{"formula": "orthorhombic Al3Ni3Co2", "sg": "No. 38", "xc": "LDA", "DOS near EF (about ±0.4 eV) [states/eV per atom]": 0.776, "spin polarisation near the Fermi level [%]": -31.62, "highest spin moment of any atom [μ_B]": 0.673}
{"formula": "monoclinic Sn2V2S5Se3", "sg": "No. 6", "case": "lead at the tin position (next to 3 S and 3 Se), 1 in 4", "xc": "r²SCAN", "remark": "doubtful: the cells may differ in a second way, such as a distortion that only some of them made, so their differences needn't come from the stated change", "DOS near EF (about ±0.4 eV) [states/eV per atom]": 0.427, "spin polarisation near the Fermi level [%]": 59.76, "total spin moment per cell [μ_B]": 3.695, "highest spin moment of any atom [μ_B]": 1.269}
{"formula": "cubic Fe4TiMg", "sg": "No. 216", "case": "manganese at the magnesium position, 1 in 4", "xc": "LDA", "remark": "doubtful", "DOS near EF (about ±0.4 eV) [states/eV per atom]": 0.986, "spin polarisation near the Fermi level [%]": 0.84, "total spin moment per cell [μ_B]": 26.54, "highest spin moment of any atom [μ_B]": 3.221}
{"formula": "rhombohedral SnGaRu2Sc4", "sg": "No. 166", "case": "neutral antisite scandium on the gallium sublattice, 32-atom cell", "xc": "GGA-PBEsol", "DOS near EF (about ±0.4 eV) [states/eV per atom]": 0.682}
{"formula": "cubic RhIr7", "sg": "No. 225", "xc": "HSE", "DOS near EF (about ±0.4 eV) [states/eV per atom]": 0.720}
{"formula": "tetragonal Zn2CuPt9", "sg": "No. 123", "xc": "optB88-vdW", "DOS near EF (about ±0.4 eV) [states/eV per atom]": 0.779}
{"formula": "rhombohedral Sc2SbBi", "sg": "No. 166", "xc": "HSE", "DOS near EF (about ±0.4 eV) [states/eV per atom]": 0.131}
{"formula": "α-MoB2", "sg": "No. 191", "case": "lithium at the molybdenum position, 1 in 18", "xc": "rMS-RPBEl", "DOS near EF (about ±0.4 eV) [states/eV per atom]": 0.453}
{"formula": "full-Heusler Co2MnSi", "case": "gallium at the silicon position, 1 in 8", "xc": "r²SCAN", "DOS near EF (about ±0.4 eV) [states/eV per atom]": 0.338, "spin polarisation near the Fermi level [%]": 76.30, "total spin moment per cell [μ_B]": 39.01, "highest spin moment of any atom [μ_B]": 3.169}
{"formula": "trigonal WNbTa2S8", "sg": "No. 156", "xc": "r2SCAN+SOC", "DOS near EF (about ±0.4 eV) [states/eV per atom]": 0.480}
{"formula": "tetragonal Al4La", "sg": "No. 139", "case": "neutral boron interstitial, 25-atom cell", "xc": "GGA-PBEsol", "DOS near EF (about ±0.4 eV) [states/eV per atom]": 0.450}
{"formula": "tetragonal Fe2CsP2", "sg": "No. 139", "xc": "AM05", "DOS near EF (about ±0.4 eV) [states/eV per atom]": 0.885}
{"formula": "orthorhombic Ga7CuBa2", "sg": "No. 35", "xc": "HSE12s", "remark": "doubtful", "DOS near EF (about ±0.4 eV) [states/eV per atom]": 0.303}
{"formula": "rhombohedral InRh3Mg3", "sg": "No. 166", "xc": "HSE12s", "DOS near EF (about ±0.4 eV) [states/eV per atom]": 0.221, "Hill shear modulus [GPa]": 65.39, "isotropic Young's modulus in the Voigt–Reuss–Hill (VRH) scheme [GPa]": 165.0, "second-order elastic constant C11 [GPa]": 212.9, "second-order elastic constant C12 [GPa]": 79.47, "second-order elastic constant C13 [GPa]": 70.26}
{"formula": "9R-RuBaO3", "case": "antimony at the ruthenium position (site 1 of 2), 1 in 6", "xc": "HSE", "DOS near EF (about ±0.4 eV) [states/eV per atom]": 0.309}
{"formula": "LaMnFeSi2", "sg": "I-4m2", "case": "neutral Si-on-Mn antisite, 25-atom cell", "xc": "HSEsol", "DOS near EF (about ±0.4 eV) [states/eV per atom]": 0.308, "spin polarisation near the Fermi level [%]": -28.48, "total spin moment per cell [μ_B]": 28.18, "highest spin moment of any atom [μ_B]": 3.802}
{"formula": "CoIn2", "sg": "Fddd", "xc": "r²SCAN", "DOS near EF (about ±0.4 eV) [states/eV per atom]": 0.860}
{"formula": "rhombohedral La8SbAs4S3", "sg": "No. 166", "xc": "GGA-PBEsol", "DOS near EF (about ±0.4 eV) [states/eV per atom]": 0.355, "Hill shear modulus [GPa]": 42.16, "isotropic Young's modulus in the Voigt–Reuss–Hill (VRH) scheme [GPa]": 106.3, "second-order elastic constant C11 [GPa]": 128.5, "second-order elastic constant C12 [GPa]": 39.15, "second-order elastic constant C13 [GPa]": 56.06}
{"formula": "trigonal IrWNbO9", "sg": "No. 143", "case": "neutral interstitial oxygen, 36-atom cell", "xc": "HSE", "DOS near EF (about ±0.4 eV) [states/eV per atom]": 0.146}
{"formula": "orthorhombic ordered Zr0.625Ti0.375N", "sg": "No. 35", "case": "tantalum at the zirconium position (site 1 of 4), 1 in 10", "xc": "r2SCAN+SOC", "DOS near EF (about ±0.4 eV) [states/eV per atom]": 0.377}
{"formula": "tetragonal ZnCs2F5", "sg": "No. 123", "case": "neutral hydrogen interstitial, 32-atom cell", "xc": "HISS", "remark": "doubtful: the average over energy may be far from the value at the Fermi level itself, and can even change the other way", "DOS near EF (about ±0.4 eV) [states/eV per atom]": 0.342}
{"formula": "Sr2Zn3Al", "sg": "P-6m2", "xc": "MS2", "DOS near EF (about ±0.4 eV) [states/eV per atom]": 0.645}
{"formula": "trigonal In3As2Sb", "sg": "No. 164", "case": "neutral antisite arsenic on the indium sublattice (next to 6 As), 24-atom cell", "xc": "HSE12s", "DOS near EF (about ±0.4 eV) [states/eV per atom]": 0.359}
{"formula": "Mg4Pt2PdAu", "sg": "R-3m", "case": "neutral Au vacancy, 32-atom cell", "xc": "TM", "DOS near EF (about ±0.4 eV) [states/eV per atom]": 0.344}